| Compound | Symmetry | Case | Theory | Lowest photon energy hν with α ≥ 10 μm⁻¹ [eV] | R(589 nm) [%] | 589 nm refractive index | Extinction coefficient κ (λ = 589 nm) | 193 nm refractive index | Extinction coefficient κ (λ = 193 nm) | experiment |
|---|---|---|---|---|---|---|---|---|---|---|
| Y4N2SSe2 | C2/m | - | PBEsol | 2.632 | 28.00 | 3.227 | 0.244 | 2.119 | 1.779 | - |
| Rb2CdZnF6 | #225 | Hg_Cd, 1 in 4 | PBEsol | 4.482 | 5.803 | 1.635 | 0.000 | 1.513 | 0.209 | - |
| BaSrPbS4 | #11 | - | M11 | 6.729 | 9.834 | 1.914 | 0.000 | 2.345 | 0.000 | - |
| SiN2 | #205 | - | HSEsol | 7.654 | 14.07 | 2.201 | 0.000 | 2.541 | 0.000 | - |
| SnGe2Si5 | #121 | - | mBJ | 2.556 | 37.01 | 4.106 | 0.047 | 0.998 | 2.587 | - |
| YGa3Al2N6 | #3 | - | r2SCAN | 3.995 | 17.35 | 2.428 | 0.000 | 2.826 | 1.431 | - |
| CuAg3Hg2Si2Se4Te4 | C2 | - | HSE06 | 2.130 | 32.54 | 3.600 | 0.432 | 1.968 | 1.834 | - |
| Ag3VS3Se | #160 | - | TASK | 1.660 | 20.59 | 2.508 | 0.572 | 1.771 | 0.582 | - |
| Li8ZnCdN4 | P2/m | - | PBEsol | 2.197 | 29.52 | 3.343 | 0.332 | 1.424 | 1.113 | - |
| SrSnH6 | #148 | - | HSE03 | 3.673 | 15.60 | 2.306 | 0.000 | 2.560 | 1.683 | - |
| Ba2ZnAsSb | Cmc21 | - | HSE06 | 1.604 | 38.68 | 4.132 | 0.785 | 1.276 | 1.973 | - |
| NaMgLaTeO6 | #11 | - | PBEsol | 3.955 | 12.70 | 2.107 | 0.000 | 2.461 | 0.479 | - |
| Ba3SiS5 | #215 | - | TASK | 4.841 | 10.79 | 1.979 | 0.000 | 2.673 | 0.471 | - |
| Mg2NF | Fd-3m | - | mBJ | 5.820 | 6.808 | 1.706 | 0.000 | 1.980 | 0.244 | - |
| WO3 | R-3c | - | HSE06 | 2.828 | 24.29 | 2.944 | 0.003 | 1.256 | 2.121 | WO3 (P21/c): refractive index = 2.5 (single crystal, 298 K, mean of principal indices, modified Chaulnes method) |
| MgAs4 | #14 | - | HSE06 | 2.258 | 34.19 | 3.776 | 0.374 | 1.776 | 2.648 | - |